Computed values

C<sub>2</sub>HfSi [P3m1, No. 156]; PBE (remark: doubtful); hole mass (harmonic mean over directions) 1.329 m_e
AlGa<sub>3</sub>O<sub>6</sub> [R3, No. 146], -1.5% biaxial strain in the (0001) plane; PBEsol; hole mass (harmonic mean over directions) 1.384 m_e